1. amorphous phase of In-Ga-Zn-O with 10:1:1 cation stoichiometry, In atom (with a share of the trapped electrons; neighbours O at 2.15, 2.17 and 2.22 Å; nearest metal In at 2.98 Å; 1.74 Å from the defect) at an O vacancy holding one H (charge -1; as H on metal; the missing O was bonded to 4 In; nearest metals In at 1.7 Å, In at 1.9 Å, In at 2.6 Å, In at 2.6 Å and In at 4.0 Å): LAK on r2SCAN geometries (remark: such values missed their lab check, which had only other elements; a learned potential made the glass; it may ionize in a larger cell; metals trap two of the electrons, and in HSE06 such forms are almost never as stable as charge +1) ¹¹⁵In nuclear quadrupole coupling constant (C_Q) -293 MHz, asymmetry ηQ of the quadrupole coupling tensor 0.62